Computed values

According to optB88-vdW//rev-vdW-DF2, the reaction Co(Me-amd)2* + H* → Co(Me-amd)* + HMe-amd* on Co/Si-terminated CoSi(100) precovered with 10.2 H per nm² (1.56 nm² cell, HMe-amd: N,N'-dimethylacetamidine, Me-amd: N,N'-dimethylacetamidinate) (remark: the same calculation in rev-vdW-DF2 missed its lab check on clean surfaces' barriers; the clean surface was searched harder than the layer; DFT didn't follow the whole path; the clean surface's cell may differ in width; it binds differently on the clean surface) has an energy of the transition state less that on the clean surface, both relative to the gas of 1.98 eV.